Simulation summary

MoFeAl6 (C2/m)
functional: DFT (LDA)
N(E) within ~0.2 eV of EF: 0.548 states/eV per atom

CuTe (Fm-3m), (110) facet, 7.6-Å-thick slab
functional: DFT-PBE
remark: doubtful: it includes the strain energy of another functional's geometry
surface energy per unit area: 0.46 J/m²

HfZrN2 (P4/mmm)
functional: MACE-MPA-0 (machine-learned potential)
Voigt–Reuss–Hill shear modulus: 124.4 GPa
Hill Young's modulus EH: 322.9 GPa
C11: 418.9 GPa
C12: 224.9 GPa
C13: 151.0 GPa
C33: 507.9 GPa

ordered In0.2Ga0.8As (Imm2), (100) facet, 4.1-Å-thick slab
functional: HSEsol
valence band maximum below the vacuum level: 5.72 eV

MgAl2 (Cmcm)
functional: DFT-PBE
N(E) within ~0.4 eV of EF: 0.426 states/eV per atom

Pb2TiSnO6 (Amm2), neutral O vacancy (site 5 of 5), 30-atom cell
functional: DFT-PBEsol
average outward displacement of the defect's nearest neighbors: -0.341 Å
maximum change in position of a host atom: 0.654 Å

tetragonal YBa2Cu3O6, (101) facet, 7.4-Å-thick slab
functional: PW91
work function φ: 4.16 eV

ZrNbCN (R3m), (11-20) facet, 8.0-Å-thick slab
functional: DFT-PBEsol
average nearest-neighbor distance: 2.120 Å
slab thickness d between the centres of the outermost atoms: 6.363 Å
closest atom–atom distance: 2.044 Å

Sr4HfTiNb2O12 (I4/mmm)
functional: MACE-MPA-0 (machine-learned potential)
enthalpy of formation: -3.16 eV atom⁻¹

IrPtGe2 (Pmn21), (100) facet, 5.5-Å-thick slab
functional: DFT (LDA)
average nearest-neighbor distance: 2.433 Å
slab thickness d between the centres of the outermost atoms: 3.650 Å
closest atom–atom distance: 2.410 Å

TiWO5 (Pmn21)
functional: DFT-PBEsol
volume per atom: 13.1 Å³/atom

ordered AlTe0.5Se0.5 (R3m), neutral Se vacancy (V_Se), 28-atom supercell, referenced to the pure elements
functional: PBE+D3
remark: doubtful: it includes the strain energy of another functional's geometry
E_f: 3.64 eV

Mg2BiSb3O12 (Cmm2)
functional: DFT (LDA)
remark: doubtful: it includes the strain energy of another functional's geometry
ΔH_mix relative to MgBi2O6 (P42/mnm) and MgSb2O6 (P42/mnm): 3.698 meV/atom

Pd4AsP3Br4 (P1)
functional: DFT-PBE
remark: doubtful: the gap is so narrow that the bands may be crossed or inverted
calculated Eg: 0.08 eV

CoNiCu2 (I-4m2)
functional: EAM (force field)
bulk elastic modulus: 146 GPa

Hf2CSn MAX phase, substitutional B on the C site (B_C), 1/8 substitution
functional: TPSS
remark: doubtful
N(E) within ~0.4 eV of EF: 0.317 states/eV per atom